Calculated properties

Formula  Symmetry  Case  Functional  Result
monoclinic Al5InSc6  No. 12  Ga-for-Al substitution (site 3 of 3), 1 out of 10  DFT-r2SCAN  DOS within ~0.4 eV of EF 0.503 states/eV per atom
tetragonal barium peroxide  -  Si-for-O substitution, 1 out of 16  TM  net μ_spin per cell 2 μB; maximum local spin moment 0.391 μB
monoclinic magnesium sesquicarbide (Mg2C3)  No. 12  N-for-C substitution (5-fold site), 1 out of 36  DFT-r2SCAN  substitution energy E_sub -0.06 eV
monoclinic Cu2TbLiP2  No. 12  -  DFT-PBEsol  DOS within ~0.4 eV of EF 1.061 states/eV per atom; spin polarisation of the electronic states near the Fermi level -90.02 %; maximum local spin moment 5.843 μB
tetragonal Zn3FeSc4 (110)  No. 123  film thickness 6.8 Å  MACE-MPA-0 (machine-learned potential)  surface formation energy 1.30 J m-2
monoclinic GaZrHf3Si  No. 5  -  HISS  theoretical band gap Eg 0.00 eV
orthorhombic Ni4Hf3Ge2Si2  No. 71  -  DFT-HSE06  average volume per atom 14.3 Å3/atom
tetragonal Al4Ga2PdY  No. 123  neutral interstitial Y, calculated in a cell of 32 atoms  DFT-HSE06  DOS within ~0.4 eV of EF 0.242 states/eV per atom